r2SCAN+rVV10 run on EtSH adsorbed on fluorinated hexagonal La2O3(0001), with 15.0 F per nm², molecular adsorption, coverage 0.83 nm⁻² (remark: one of several forms of this termination; the surface is metastable, as it has a lower form) finished: shortest bond from adsorbate S to surface La = 3.11 Å